First-principles data

BaTiIr (#129) by DFT (r2SCAN) → interband ε2 at 0.5 eV 17, interband ε2 at 0.75 eV 14, interband ε2 at 1 eV 28, interband ε2 at 1.25 eV 26, interband ε2 at 1.5 eV 21, interband ε2 at 2 eV 11
Zr8C2N3 (#12) by DFT (r2SCAN) → interband ε2 at 0.5 eV 50, interband ε2 at 0.75 eV 34, interband ε2 at 1 eV 28, interband ε2 at 1.25 eV 23, interband ε2 at 1.5 eV 20, interband ε2 at 2 eV 14
Ba2Rh4Si5 (Cmcm) by DFT (r2SCAN) → interband ε2 at 3 eV 15, interband ε2 at 5 eV 7.2
La2MgSn9 (#123) by DFT (r2SCAN) → interband ε2 at 3 eV 12, interband ε2 at 5 eV 4.7
Y5Sb4Te (#71) by r2SCAN+rVV10 → interband ε2 at 3 eV 10, interband ε2 at 5 eV 10
MgRh2P (#63) by DFT (r2SCAN) → interband ε2 at 0.5 eV 51, interband ε2 at 0.75 eV 39, interband ε2 at 1 eV 27, interband ε2 at 1.25 eV 16, interband ε2 at 1.5 eV 12, interband ε2 at 2 eV 11
Bi10Te3 (#166) by r2SCAN+rVV10 → interband ε2 at 3 eV 11, interband ε2 at 5 eV 2.9
CaLaBi (#139) by r2SCAN+rVV10 → interband ε2 at 0.5 eV 16, interband ε2 at 0.75 eV 14, interband ε2 at 1 eV 8.6, interband ε2 at 1.25 eV 7.4, interband ε2 at 1.5 eV 6.3, interband ε2 at 2 eV 9.4
La3Rh2Au2Ge4 (Immm) by DFT (r2SCAN) → interband ε2 at 0.5 eV 37, interband ε2 at 0.75 eV 26, interband ε2 at 1 eV 21, interband ε2 at 1.25 eV 18, interband ε2 at 1.5 eV 17, interband ε2 at 2 eV 16
Y2ZrAu6 (#12) by DFT (r2SCAN) → interband ε2 at 0.5 eV 93, interband ε2 at 0.75 eV 47, interband ε2 at 1 eV 29, interband ε2 at 1.25 eV 19, interband ε2 at 1.5 eV 16, interband ε2 at 2 eV 17
La3Ni4Si2 (#12) by DFT (r2SCAN) → interband ε2 at 3 eV 12, interband ε2 at 5 eV 7.3
ordered RhSn0.25Si0.75 (#6) by DFT (r2SCAN) → interband ε2 at 0.5 eV 23, interband ε2 at 0.75 eV 11, interband ε2 at 1 eV 7.7, interband ε2 at 1.25 eV 9.5, interband ε2 at 1.5 eV 10, interband ε2 at 2 eV 18
Pt3Sb (#139) by DFT (r2SCAN) → interband ε2 at 3 eV 20, interband ε2 at 5 eV 8.5
HfPtCu (#107) by DFT (r2SCAN) → interband ε2 at 3 eV 12, interband ε2 at 5 eV 14
YMgSi2 (Pnma) by DFT (r2SCAN) → interband ε2 at 0.5 eV 36, interband ε2 at 0.75 eV 37, interband ε2 at 1 eV 33, interband ε2 at 1.25 eV 27, interband ε2 at 1.5 eV 23, interband ε2 at 2 eV 20
HfNbRu2 (P4/mmm) by DFT (r2SCAN) → interband ε2 at 0.5 eV 54, interband ε2 at 0.75 eV 35, interband ε2 at 1 eV 27, interband ε2 at 1.25 eV 23, interband ε2 at 1.5 eV 20, interband ε2 at 2 eV 24
BaSr2Ag2Sn2 (R-3m) by DFT (r2SCAN) → interband ε2 at 0.5 eV 0.95, interband ε2 at 0.75 eV 5.2, interband ε2 at 1 eV 7.8, interband ε2 at 1.25 eV 6.8, interband ε2 at 1.5 eV 12, interband ε2 at 2 eV 18
Rb2CdPuO6 (#225) by DFT (r2SCAN) → interband ε2 at 3 eV 5.8, interband ε2 at 5 eV 8.0
Sr2Cu2Ga3 (#12) by DFT (r2SCAN) → interband ε2 at 0.5 eV 50, interband ε2 at 0.75 eV 43, interband ε2 at 1 eV 35, interband ε2 at 1.25 eV 24, interband ε2 at 1.5 eV 16, interband ε2 at 2 eV 12
CsRbPo4 (P4/mmm) by r2SCAN+rVV10 → interband ε2 at 0.5 eV 1.8, interband ε2 at 0.75 eV 0.49, interband ε2 at 1 eV 0.23, interband ε2 at 1.25 eV 0.16, interband ε2 at 1.5 eV 0.12, interband ε2 at 2 eV 0.09
SrNi2AsP (I4mm) by DFT (r2SCAN) → interband ε2 at 0.5 eV 53, interband ε2 at 0.75 eV 38, interband ε2 at 1 eV 20, interband ε2 at 1.25 eV 12, interband ε2 at 1.5 eV 9.3, interband ε2 at 2 eV 6.1
SrCuSb2 (P4/nmm) by r2SCAN+rVV10 → interband ε2 at 3 eV 7.7, interband ε2 at 5 eV 8.0
Pt3AgB (#187) by DFT (r2SCAN) → interband ε2 at 0.5 eV 16, interband ε2 at 0.75 eV 20, interband ε2 at 1 eV 27, interband ε2 at 1.25 eV 25, interband ε2 at 1.5 eV 33, interband ε2 at 2 eV 18
Ca2Ag2Sn (#127) by DFT (r2SCAN) → interband ε2 at 3 eV 7.1, interband ε2 at 5 eV 3.7
LaNiPdSnSb (#129) by DFT (r2SCAN) → interband ε2 at 0.5 eV 49, interband ε2 at 0.75 eV 33, interband ε2 at 1 eV 19, interband ε2 at 1.25 eV 15, interband ε2 at 1.5 eV 15, interband ε2 at 2 eV 13
Ba2Zn3InGa4 (P-4m2) by DFT (r2SCAN) → interband ε2 at 0.5 eV 49, interband ε2 at 0.75 eV 26, interband ε2 at 1 eV 18, interband ε2 at 1.25 eV 17, interband ε2 at 1.5 eV 18, interband ε2 at 2 eV 20
Ti2VAl (#123) by DFT (r2SCAN) → interband ε2 at 3 eV 18, interband ε2 at 5 eV 6.7
Sc5PdGa2 (I4/mcm) by DFT (r2SCAN) → interband ε2 at 0.5 eV 82, interband ε2 at 0.75 eV 55, interband ε2 at 1 eV 39, interband ε2 at 1.25 eV 32, interband ε2 at 1.5 eV 25, interband ε2 at 2 eV 13
NiPt3Ge4 (#6) by DFT (r2SCAN) → interband ε2 at 0.5 eV 63, interband ε2 at 0.75 eV 34, interband ε2 at 1 eV 21, interband ε2 at 1.25 eV 20, interband ε2 at 1.5 eV 22, interband ε2 at 2 eV 22
TiWIr6 (#123) by DFT (r2SCAN) → interband ε2 at 3 eV 39, interband ε2 at 5 eV 11
Hf3NiPd2GaAl2 (#38) by DFT (r2SCAN) → interband ε2 at 3 eV 15, interband ε2 at 5 eV 9.9
Ba2PdZn6 (P-3m1) by DFT (r2SCAN) → interband ε2 at 3 eV 6.6, interband ε2 at 5 eV 3.6